DFT results

| Crystal | Theory | Remark | Thermochemical threshold energy at 0 K [eV] |
|---|---|---|---|
| gas-phase dissociative electron attachment e⁻ + MoO2Cl(NEt2) → MoO2(NEt2) + Cl⁻ | PBE0-D3(BJ)//ωB97X-D3(BJ) | not checked against measurements | 0.83 |
| gas-phase dissociative electron attachment e⁻ + TiMe2 → TiMe + CH3⁻ | r2SCAN-D4//ωB97X-D3(BJ) | not checked against measurements | 2.67 |